Computed values

intermetallic Ni3Sn4 (C2/m), pressurized to 10 GPa; TPSS; electronic density of states near the Fermi level (within about 0.2 eV): 0.365 states/eV per atom
ordered Hf0.5Zr0.5TaSi (I4mm); TM; electronic density of states near the Fermi level (within about 0.2 eV): 0.447 states/eV per atom
intermetallic ZrW2Mo5 (I4/mmm), lattice fixed to that of TaW2Mo5; optB88-vdW; electronic density of states near the Fermi level (within about 0.2 eV): 0.540 states/eV per atom
lanthanum gallium aluminum germanide (La2GaAl2Ge) (P-6m2); r²SCAN; electronic density of states near the Fermi level (within about 0.2 eV): 0.402 states/eV per atom; Drude plasma energy ħω_p averaged over directions: 3.692 eV; bare in-plane plasma frequency ωp,ab: 3.908 eV; Drude plasma energy ħω_p along the c axis: 3.216 eV; orientationally averaged ρλ figure of merit: 20.34 10⁻¹⁶ Ω m²; basal-plane ρλ: 18.33 10⁻¹⁶ Ω m²
CSi7 (R3); HSE; electronic density of states near the Fermi level (within about 0.2 eV): 0.048 states/eV per atom
intermetallic Au7Rh (Fm-3m), lattice fixed to that of Ir7Rh; OFR2; electronic density of states near the Fermi level (within about 0.2 eV): 0.441 states/eV per atom
BaMgSiSn2 (I-4m2), lattice fixed to that of BaMgGaSn2; PBEsol+SOC; electronic density of states near the Fermi level (within about 0.2 eV): 0.316 states/eV per atom
cadmium tin telluride (CdSn4Te5) (I4/mmm); GGA-PBEsol; electronic density of states near the Fermi level (within about 0.2 eV): 0.146 states/eV per atom; polycrystalline shear modulus in the Voigt-Reuss-Hill approximation: 26.02 GPa; VRH Young's modulus: 66.17 GPa; stiffness matrix element C11: 80.76 GPa; stiffness matrix element C12: 48.55 GPa; stiffness matrix element C13: 12.49 GPa